First-principles data

In3AlGaP5 (Cm) / DFT-r2SCAN (remark: doubtful: it includes the strain energy of another functional's geometry) / energy relative to the composition-weighted average of In3Al2P5 and In3Ga2P5 in their Imm2 forms: 0.531 meV atom⁻¹